Computed values

crystal  symmetry  system  theory  remark  result
Mg2BrI3  #6  uniaxial strain ∥ [010]: +1.5%  HSE06+D3  -  distance from magnesium to the furthest atom in its first coordination sphere 2.924 Å; average lateral strain -0.393 %
Ca4MgTe5  #71  +2% (001) biaxial strain  DFT (r2SCAN)  -  distance from magnesium to the furthest atom in its first coordination sphere 3.228 Å; strain component in the direction normal to (001) -1.181 %
MgBe2SeS2  #9  uniaxial strain ∥ [001]: +1.2%  hybrid DFT (HSE06)  -  distance from magnesium to the furthest atom in its first coordination sphere 2.530 Å; average lateral strain -0.294 %
SrMg2Ti2O7  #44  P = 4 GPa  DFT (r2SCAN)  -  distance from magnesium to the furthest atom in its first coordination sphere 2.182 Å; dilatation ΔV/V -2.719 %
HP-clinoenstatite MgSiO3  -  P = 4 GPa  hybrid DFT (HSE06)  -  distance from magnesium to the furthest atom in its first coordination sphere 2.271 Å; dilatation ΔV/V -3.463 %
Mg3Te2S  #9  -1.5% (001) biaxial strain  DFT (r2SCAN)  -  distance from magnesium to the furthest atom in its first coordination sphere 2.790 Å; strain component in the direction normal to (001) 1.152 %
MgV2O6  #12  uniaxial strain ∥ [100]: -2.4%  DFT (PBEsol)  doubtful: a label or description may not fit the structure that was computed  distance from magnesium to the furthest atom in its first coordination sphere 2.190 Å; average lateral strain 0.077 %
BeMg3Te4  #8  uniaxial strain ∥ [010]: -0.5%  DFT (r2SCAN)  -  distance from magnesium to the furthest atom in its first coordination sphere 2.851 Å; average lateral strain 0.137 %
Mg2HfO4  C2/m  -2.25% biaxial strain in the (100) plane  DFT (r2SCAN)  -  distance from magnesium to the furthest atom in its first coordination sphere 2.022 Å; strain component in the direction normal to (100) 2.270 %
BaMg2O3  #71  -0.75% (010) biaxial strain  DFT (PBEsol)  -  distance from magnesium to the furthest atom in its first coordination sphere 2.116 Å; strain component in the direction normal to (010) 0.548 %
Mg2Cd2HgSeTe4  Cm  -1% biaxial strain in the (010) plane  hybrid DFT (HSE06)  -  distance from magnesium to the furthest atom in its first coordination sphere 2.793 Å; strain component in the direction normal to (010) 0.921 %
Mg2CdSe2Te  Cmc21  -2% uniaxial strain along [100]  DFT (r2SCAN)  -  distance from magnesium to the furthest atom in its first coordination sphere 2.780 Å; average lateral strain 0.663 %
Mg3MoP4  #31  uniaxial strain ∥ [100]: +1%  hybrid DFT (HSE06)  -  distance from magnesium to the furthest atom in its first coordination sphere 2.595 Å; average lateral strain -0.400 %
Mg3Zn3S2Te3Se  Cm  -1% uniaxial strain along [010]  DFT (r2SCAN)  -  distance from magnesium to the furthest atom in its first coordination sphere 2.787 Å; average lateral strain 0.303 %
Ba6Sr2MgCa3  Imm2  -  DFT (r2SCAN)  -  distance from magnesium to the furthest atom in its first coordination sphere 4.010 Å
RbNaMgO2  #15  P = 10 GPa  DFT (r2SCAN)  -  distance from magnesium to the furthest atom in its first coordination sphere 1.957 Å; dilatation ΔV/V -12.11 %